Calculated properties

rhombohedral ScGaN2 [No. 166], uniaxial strain ε = -1% along [0001] by r2SCAN => strain energy 1.297 meV atom⁻¹, uniaxial normal stress (compression negative) -4.184 GPa
trigonal YScAlN3 [No. 156], uniaxial strain ε = -1.6% along [1-100] by PBEsol => strain energy 2.826 meV atom⁻¹, uniaxial normal stress (compression negative) -4.980 GPa